Calculated properties

Q: What does r2SCAN+rVV10 give for V3C2 [Cmcm, orthorhombic]?
A: The average volume per atom is 9.6 Å^3/atom.

Task: estimate the r²SCAN result for an AlKS2(001) slab [C2/c, monoclinic] (7.6 Å thick film).
Answer: electron affinity 2.30 eV

Q: What does r2SCAN+rVV10 give for In substituting for Al in YGaAl2 [P4/mmm] (1 in 16)?
A: The DOS near E_F (about ±0.4 eV) is 0.318 states/eV per atom.

Task: estimate the HSE12 result for an AlBa2SiP(010) slab [P21/m, monoclinic] (17.3 Å thick film).
Answer: theoretical bandgap energy 0.74 eV

Task: estimate the PBEsol result for a Ge_Si center in a sheet of silicon phosphide (1 of 32 replaced).
Answer: ionization energy 6.01 eV

Task: estimate the PBEsol result for a Ta_W center (site 1 of 2) in W3O8 [P2/c, monoclinic] (8.33% Ta-doped) (remark: doubtful: the average over energy may be far from the value at the Fermi level itself, and can even change the other way).
Answer: DOS near E_F (about ±0.4 eV) 0.394 states/eV per atom

Task: estimate the r²SCAN result for a Pt_Cu center in Cu2LaMgSi2 [C2/m, monoclinic] (1 of 8 replaced).
Answer: a 7.203 angstrom, cell length b 4.158 angstrom, cell length c 7.168 angstrom, doped-site bond distance d_avg, averaged over the 7 nearest neighbours 2.589 angstrom and relative change in volume per atom 0.754 %

Task: estimate the LDA result for As substituting for Te in CsRbHgTe [F-43m] (1 in 8).
Answer: theoretical largest gap near E_F 1.176 eV and theoretical electronic gap between occupied and empty levels 0.000 eV

Task: estimate the PET-OMat-S (machine-learned potential) result for BeSrSbH [P3m1, trigonal].
Answer: average volume per atom 19.2 Å^3/atom

Task: estimate the HSE06 result for an Ag3Te2(001) slab [P-421m, tetragonal] (10.2 Å thick film) (remark: doubtful: it includes the strain energy of another functional's geometry).
Answer: E_surf 0.20 J m⁻²

Q: What does HSE06 give for a V_Ag^0 center in ZnAg2CaF8 [C2/m, monoclinic] (24-atom simulation cell, with respect to the elemental phases) (remark: doubtful: it includes the strain energy of another functional's geometry)?
A: The formation energy is 2.09 eV.

Task: estimate the PBEsol result for a RuSc6P2(10-10) slab [P-62m, hexagonal] (18.5 Å thick film).
Answer: work function Φ 2.94 eV

Q: What does HSE06+D3(BJ) give for a Sr_In center in InSiTe3 [P-31m, trigonal] (1 of 6 replaced)?
A: The theoretical largest gap near E_F is 0.823 eV and the theoretical electronic gap between occupied and empty levels is 0.000 eV.

Q: What does LDA give for a Ba_Zr^0 center in Zr2ScBa3O9 [P-3m1, trigonal] (30-atom simulation cell, with respect to the elemental phases) (remark: doubtful: it includes the strain energy of another functional's geometry)?
A: The formation energy is 7.12 eV.

Q: What does PBEsol give for Na substituting for Zr in MgZr2 [C2/m] (1 in 24)?
A: The DOS near E_F (about ±0.4 eV) is 0.911 states/eV per atom.

Task: estimate the r2SCAN+SOC result for a CoRuZrHf(110) slab [F-43m, cubic] (4.5 Å thick film).
Answer: work function Φ 3.92 eV

Q: What does HSE06 give for a C_O center (next to 1 In and 2 Ta) in wolframite-type indium tantalate (1 of 16 replaced)?
A: The a is 4.883 angstrom, the cell length b is 5.811 angstrom, the cell length c is 5.201 angstrom, the doped-site bond distance d_avg, averaged over the 3 nearest neighbours is 2.200 angstrom and the relative change in volume per atom is 1.873 %.

Q: What does r²SCAN give for an AlRbSbH(11-20) slab [R3m, rhombohedral] (8.7 Å thick film)?
A: The ionization energy is 3.83 eV.

Task: estimate the r²SCAN result for Cu3Au3Ag2In6Sn2 [Fmm2].
Answer: DOS near E_F (about ±0.4 eV) 0.295 states/eV per atom and E_mix (ref. Au3AgIn3Sn and Cu3AgIn3Sn, both Pmm2) 17.4 meV per atom

Q: What does r²SCAN give for a N_C center in aluminum monoxycarbide [P-4m2, tetragonal] (1 of 8 replaced) (remark: doubtful)?
A: The total spin magnetic moment of the cell is 0.333 μB and the max. atomic spin moment m_s is 0.004 μB.

Q: What does r²SCAN give for a neutral Sr interstitial in Sr3ScIn12 [P4/mmm] (32-atom cell)?
A: The DOS near E_F (about ±0.4 eV) is 0.480 states/eV per atom.

Task: estimate the r²SCAN result for MgCu2GeO4 [I-4].
Answer: formation energy from the elements -1.52 eV atom⁻¹

Task: estimate the HSE06 result for a neutral Al interstitial in InAlPSb [P3m1] (36-atom cell, from the pure elements) (remark: doubtful: it includes the strain energy of another functional's geometry).
Answer: formation energy 2.08 eV

Q: What does r2SCAN+D3(BJ) give for a neutral Zn interstitial in ZnTe [P-3m1] (36-atom cell, Zn-rich) (remark: doubtful)?
A: The formation energy is 1.73 eV.

Task: estimate the r²SCAN result for a FeLaSi2(100) slab [Cmcm, orthorhombic] (10.3 Å thick film).
Answer: E_surf 1.28 J m⁻²

Task: estimate the OFR2 result for a Pt_Ir center (next to 8 Ir and 4 Ni) in Ni4Ir3 [I4/mmm, tetragonal] (1 of 15 replaced) (remark: doubtful: it includes the strain energy of another functional's geometry).
Answer: ΔE_sub 0.07 eV

Q: What does PBEsol give for a Pd2Te2SeS(100) slab [P21, monoclinic] (18.3 Å thick film)?
A: The DOS near E_F (about ±0.2 eV) is 0.334 states/eV per atom.

Q: What does r²SCAN give for a Ba_Cs center (next to 1 Bi, 4 Cs, 3 Rb and 3 Sb) in Cs4Rb2SbBi [P-6m2, hexagonal] (1 of 16 replaced)?
A: The a is 6.501 angstrom, the cell length c is 11.91 angstrom, the doped-site bond distance d_avg, averaged over the 11 nearest neighbours is 4.114 angstrom and the relative change in volume per atom is -0.441 %.

Task: estimate the HISS result for a B2PAs(110) slab [I-42d, tetragonal] (9.8 Å thick film) (remark: doubtful: it includes the strain energy of another functional's geometry).
Answer: E_surf 1.99 J m⁻²

Q: What does PBEsol give for a Hf2Te3(010) slab [P21/m, monoclinic] (9.7 Å thick film)?
A: The theoretical bandgap energy is 0.00 eV.

Task: estimate the PBEsol+SOC result for a Sn_Al center in antiperovskite AlCe3C (1 of 8 replaced).
Answer: total spin magnetic moment of the cell 8.435 μB, max. atomic spin moment m_s 0.313 μB and magnitude of the largest atomic orbital magnetic moment 0.150 μB

Task: estimate the r²SCAN result for a Sn2Pt(001) slab [P21/c, monoclinic] (12.0 Å thick film).
Answer: mean NN distance 2.639 angstrom, distance between the top and bottom atomic planes of the slab 9.351 angstrom and closest atom–atom distance 2.622 angstrom